Simulation summary

[r²SCAN+rVV10] rhombohedral Bi2Se3, beryllium-for-bismuth substitution (Be_Bi): distance between Be and its nearest neighbor Se in the -1 charge state = 2.19 Å, distance of the Be atom from the lattice site, charge -1 = 1.05 Å